1. LiAlTe2 in I-42d, No. 122, temperature: 300, mass of: Li, mass: 107.9: Boltzmann equation in r2SCAN, with Li's mass set to 107.9 average lattice thermal conductivity at 300 K (BTE, r2SCAN) with the atomic mass of one element changed 2.79 W/(m·K), lattice thermal conductivity along the most conductive direction at 300 K (BTE, r2SCAN, atomic mass of one element changed) 3.04 W/(m·K), r2SCAN BTE phonon thermal conductivity κ_ph in the direction of poorest heat conduction at 300 K, with one element assigned a different mass 2.66 W/(m·K), ratio of κ_ph along the most conductive direction to that along the least conductive at 300 K with one element assigned a different mass (Boltzmann transport, r²SCAN meta-GGA) 1.14, isotopically pure average lattice thermal conductivity at 300 K (r2SCAN, BTE, one element's mass changed) 2.84 W/(m·K), average phonon linewidth-to-frequency ratio at 300 K from the r2SCAN Boltzmann transport equation with the mass of one element modified 1.54 %